DFT results

DFT (PBEsol) run on HfZr2Ni4Ge4 (No. 71), -1% uniaxial strain parallel to [100] finished: volume = 14.6 Å³ per atom